orthorhombic LaYO₃; HSE06; volume per atom: 15.2 Å³ per atom
MnBe₃ intermetallic in P6₃/mmc; r2SCAN; K0: 120 GPa